When MgNi$_3$B$_2$ (space group P6$_2$22) is calculated with DFT-PBE, the ρ is 6.10 g/cm^3, the E$_{compound}$ − E$_{competing}$ phases is -102 meV per atom, the cohesive energy of the solid is 5.10 eV per atom and the density of states at the Fermi energy is 0.26 per eV per atom.